Simulation summary

When a Ga atom (bonded to 4 O at 1.83 to 1.90 Å) in amorphous Ga-Zn oxide (Ga:Zn = 5:1) (defect-free, quenched sample 5) is calculated with LAK on r2SCAN geometries (remark: such values missed their lab check; a learned potential made the glass; the sign means little, as η is near 1), the quadrupole interaction constant C_Q of the ⁷¹Ga nucleus is 18.3 MHz.
We ran r2SCAN with semicore states on a Ga atom (bonded to 4 O at 1.81 to 1.90 Å) in amorphous Ga2O3 (defect-free, quenched sample 5) (remark: such values missed their lab check; a learned potential made the glass) and found that its quadrupole interaction constant C_Q of the ⁷¹Ga nucleus is -27.2 MHz.